Computed values

compound & symmetry & method & remark & energy of mixing from ZnSe and CdSe in the F-43m structure [meV/atom] \\
\hline
CdZn3Se4 & P-43m & DFT-LDA & doubtful: it includes the strain energy of another functional's geometry & 12.91 \\